- CsBF4 (Pnma), K substituting for Cs, 1 in 4: B3PW91 calculated widest gap near the Fermi level 10.51 eV, calculated gap between filled and empty levels 10.51 eV
- BaAuSbSe3 (P21/m): r2SCAN formation energy -0.90 eV/atom